Calculated properties

Ra3SiO [Pnma] by r2SCAN+rVV10 => ρ_calc 7.16 g/cm³, energy relative to the most stable decomposition products 19 meV/atom, cohesive energy 3.79 eV per atom
Bi2InSe4I [R3m] by r2SCAN+rVV10 => ρ_calc 6.42 g/cm³, cohesive energy 3.00 eV per atom
rhombohedral MoMgPb2O6 [R3] by r²SCAN => ρ_calc 8.21 g/cm³, energy relative to the most stable decomposition products 50 meV/atom, cohesive energy 4.98 eV per atom
Hg3Sb2F12 [P-1] by r2SCAN+D4 => ρ_calc 5.93 g/cm³, energy relative to the most stable decomposition products 64 meV/atom
rhombohedral Bi2PbPo2Te2 [R-3m] by r2SCAN+rVV10 => ρ_calc 8.69 g/cm³, energy relative to the most stable decomposition products -14 meV/atom, cohesive energy 2.88 eV per atom
rhombohedral TiInS2 [R-3m] by r²SCAN => ρ_calc 4.41 g/cm³, energy relative to the most stable decomposition products 19 meV/atom, cohesive energy 4.43 eV per atom, electronic DOS g(E_F) 0.53 per eV per atom
Th2N2Se [P-3m1] by r²SCAN => ρ_calc 9.32 g/cm³, energy relative to the most stable decomposition products -305 meV/atom, cohesive energy 7.00 eV per atom [experimental value: density 9.43 g/cm³ (Ce2O2S type, X-ray density, X-ray diffraction)]
trigonal PdLi2 [P-3m1] by r²SCAN => ρ_calc 4.79 g/cm³, cohesive energy 2.77 eV per atom, electronic DOS g(E_F) 0.229 per eV per atom
rhombohedral ordered InSiTe1.5Se1.5 [R3] by rev-vdW-DF2 => ρ_calc 5.35 g/cm³, energy relative to the most stable decomposition products 24 meV/atom
LiLuRh2 [Fm-3m] by GGA-PBEsol => ρ_calc 10.56 g/cm³, electronic DOS g(E_F) 0.38 per eV per atom
rhombohedral KSbCl6 [R-3m] by r2SCAN+rVV10 => ρ_calc 2.79 g/cm³, energy relative to the most stable decomposition products 23 meV/atom, cohesive energy 2.74 eV per atom
cubic NdB6 [Pm-3m] by r²SCAN => ρ_calc 4.94 g/cm³, energy relative to the most stable decomposition products -94 meV/atom, electronic DOS g(E_F) 0.11 per eV per atom [experimental value: density 4.95 g/cm³ (cubic, theoretical density from lattice)]